DFT results

According to HSE, a neutral Sr-site vacancy in SrBaNCl (R3m) (28-atom supercell, referenced to the pure elements) has a formation energy E_f of 4.0 eV.

At the GGA-PBEsol level, a neutral Ag-on-La antisite (next to 3 Ag and 4 Pd) in La4PdAg3 (Pmm2) (32-atom cell, from the pure elements) shows a formation energy E_f of 1.1 eV.

At the GGA-PBEsol level, a neutral Al vacancy (site 4 of 4) in InGaAl4Sb6 (P1) (24-atom cell, from the pure elements) (remark: doubtful) shows a formation energy E_f of 2.2 eV.

According to r2SCAN+D3(BJ)-ATM, a neutral S-site vacancy (site 2 of 6) in ZnHgCd4S6 (P3m1) (36-atom supercell, referenced to the pure elements) has a formation energy E_f of 3.5 eV.

At the GGA-PBEsol level, a neutral Li interstitial in FeSO4 (Pnma) (48-atom cell, from the pure elements) shows a formation energy E_f of -1.3 eV.

At the SevenNet-l3i5 (machine-learned potential) level, a neutral K-site vacancy in NaKCsP (P-3m1) (32-atom supercell, referenced to the pure elements) shows a formation energy E_f of 0.5 eV.

According to r2SCAN+SOC, a neutral Ti-site vacancy (site 1 of 3) in NbTa2Ti5 (Fmm2) (32-atom supercell, referenced to the pure elements) (remark: doubtful: it includes the strain energy of another functional's geometry) has a formation energy E_f of 2.4 eV.

According to HSE, a neutral Zr antisite on the Au site (next to 5 Au and 5 Zr) in Au3PdZr2 (P4mm) (24-atom supercell, referenced to the pure elements) (remark: doubtful: it includes the strain energy of another functional's geometry) has a formation energy E_f of 2.4 eV.

At the PET-OMAD-S (machine-learned potential) level, a neutral Te antisite on the S site (site 2 of 2) in Hf3S2SeTe3 (Cm) (27-atom supercell, referenced to the pure elements) (remark: doubtful: it includes the strain energy of another functional's geometry) shows a formation energy E_f of 1.1 eV.

According to DFT-LDA, a neutral Te antisite on the Bi site (site 1 of 3) in Ge2Bi3SbTe8 (P1) (28-atom supercell, referenced to the pure elements) has a formation energy E_f of 1.0 eV.

According to PET-OMAD-S (machine-learned potential), a neutral Ba-site vacancy in Bi5GaBa2 (I4mm) (32-atom supercell, referenced to the pure elements) has a formation energy E_f of 2.6 eV.

At the r²SCAN level, a neutral Sb-on-Al antisite in Ga4AlSb5 (I-4m2) (50-atom cell, from the pure elements) (remark: doubtful) shows a formation energy E_f of 2.0 eV.

According to DFT-LDA, a neutral In-site vacancy (site 2 of 3) in In6Ag6Ba (C2/m) (26-atom supercell, referenced to the pure elements) (remark: doubtful: it includes the strain energy of another functional's geometry) has a formation energy E_f of 1.6 eV.

According to PET-OMat-S (machine-learned potential), a neutral Pd vacancy (4-fold site) in Pd3ZnO6 (Cmmm) (40-atom cell, from the pure elements) has a formation energy E_f of 3.1 eV.

At the PET-MAD-S 1.6 (machine-learned potential) level, a neutral Ge antisite on the Cu site (next to 12 Cu) in Cu7Ge (Fm-3m) (32-atom supercell, Ge-rich conditions) shows a formation energy E_f of 0.1 eV.

At the GGA-PBEsol level, a neutral Li interstitial in PbLaCsF6 (P3) (27-atom supercell, referenced to the pure elements) shows a formation energy E_f of 0.1 eV.

At the r2SCAN+rVV10+SOC level, a neutral native Te interstitial in ordered GaTe0.375Se0.625 (Pm) (32-atom supercell, referenced to the pure elements) (remark: doubtful: it includes the strain energy of another functional's geometry) shows a formation energy E_f of 2.0 eV.

At the OFR2 level, a neutral In antisite on the P site in ordered In0.5Ga0.5P0.5Sb0.5 (I2_12_12_1) (32-atom supercell, referenced to the pure elements) (remark: doubtful: it includes the strain energy of another functional's geometry) shows a formation energy E_f of 1.7 eV.

According to r²SCAN, a neutral Al-site vacancy (14-fold site) in Al8Fe4Sc (I4/mmm) (26-atom supercell, referenced to the pure elements) has a formation energy E_f of 2.4 eV.

At the MACE-MPA-0 (machine-learned potential) level, a neutral Sb-on-Bi antisite in BaZnBiSb (C2/m) (32-atom cell, from the pure elements) shows a formation energy E_f of 0.0 eV.

According to GGA-PBEsol, a neutral Ge antisite on the Cu site in CuTaGe2 (P4/nmm) (32-atom supercell, referenced to the pure elements) has a formation energy E_f of 2.2 eV.

At the HSE level, a neutral Cd-site vacancy (site 4 of 4) in Cd6SSe5 (Cmmm) (24-atom supercell, referenced to the pure elements) (remark: doubtful: it includes the strain energy of another functional's geometry) shows a formation energy E_f of 3.2 eV.

At the GGA-PBEsol level, a neutral Ru antisite on the Sc site in IrRuTaSc (F-43m) (32-atom supercell, referenced to the pure elements) shows a formation energy E_f of 1.6 eV.

According to r²SCAN, a neutral Nb-site vacancy (site 2 of 2) in InNb4SiC2 (P-6m2) (32-atom supercell, referenced to the pure elements) has a formation energy E_f of 3.3 eV.